We ran vdW-DF-cx on Zr3V2Zn (space group P4/mmm) (on the lattice of Zr3Ti2Zn) and found that its DOS within ~0.2 eV of E$_{F}$ is 1.528 states/eV per atom. We ran r2SCAN+rVV10 on LaCoAl$_{5}$ (space group P4/mmm, #123) and found that its DOS within ~0.2 eV of E$_{F}$ is 0.262 states/eV per atom. When La$_{2}$YO$_{3}$ (space group P$\bar{3}$m1, #164) ((0001) biaxial strain, ε$_{∥}$ = +2.4%, ε$_{⊥}$ = 0) is calculated with GGA-PBEsol, the DOS within ~0.2 eV of E$_{F}$ is 0.459 states/eV per atom, the energy difference ΔE with respect to the unstrained lattice is 16.57 meV atom⁻¹ and the direction-averaged in-plane stress σ$_{ip}$ (positive for tension) is 6.812 GPa. We ran r²SCAN on VNbCN (space group R$\bar{3}$m, #166) and found that its DOS within ~0.2 eV of E$_{F}$ is 0.417 states/eV per atom.